Computed values

Within r²SCAN, a (001) slab of Ga$_5$AgSe$_8$ in P$\bar{4}$2m (remark: may be polar) is found to have a surface energy per unit area of 0.42 J m-2.
A (331) slab of AlNi$_2$Sc in Fm$\bar{3}$m (spin-restricted) was studied in PBEsol, where its surface energy per unit area equals 1.87 J m-2.
Within r²SCAN, the (100) surface of InGaSeS2 in Cc (remark: perhaps lowered by a distortion) is found to have a surface energy per unit area of 0.37 J m-2.
Within r2SCAN+rVV10, a (001) slab of ZnCd$_2$Hg$_2$Se$_5$ in I$\bar{4}$m2 is found to have a surface energy per unit area of 0.25 J m-2.
A (20$\bar{3}$) slab of Ga$_2$AgNaO$_4$ in P2$_1$ was studied in r²SCAN (remark: may be polar), where its surface energy per unit area equals 1.06 J m-2.
Within r²SCAN, the (111) surface of MnGa2 in P4/mmm is found to have a surface energy per unit area of 1.31 J m-2.
Within r2SCAN+rVV10, a (210) slab of Ca$_3$NF$_3$ in Pm$\bar{3}$m is found to have a surface energy per unit area of 1.06 J m-2.
Within PBEsol, a (110) slab of L21 InHfAu$_2$ is found to have a surface energy per unit area of 1.21 J m-2.
Within r²SCAN, a (011) slab of Al$_2$Fe$_3$Si$_3$ in P$\bar{1}$ (spin-restricted) is found to have a surface energy per unit area of 2.11 J m-2.
Within r²SCAN, a (001) slab of FeMg$_3$Sc$_4$ in P4/mmm is found to have a surface energy per unit area of 0.87 J m-2.
Within r²SCAN, a (10$\bar{1}$1) slab of InHf$_2$N in P6$_3$/mmc is found to have a surface energy per unit area of 1.60 J m-2.
Within r²SCAN, a (010) slab of NbLi$_5$O$_5$ in C2/m is found to have a surface energy per unit area of 0.63 J m-2.
A (021) slab of GaFe$_4$Mn in P$\bar{1}$ was studied in r²SCAN, where its surface energy per unit area equals 2.04 J m-2.
The (112) surface of FeCoB2 in Pmc21 was studied in r²SCAN, where its surface energy per unit area equals 2.42 J m-2.
Within r²SCAN, a (215) slab of AlOs$_5$Ti$_4$ in P4/mmm is found to have a surface energy per unit area of 3.30 J m-2.
Within r²SCAN, a (110) slab of ZnSc$_3$C in Pm$\bar{3}$m is found to have a surface energy per unit area of 1.46 J m-2.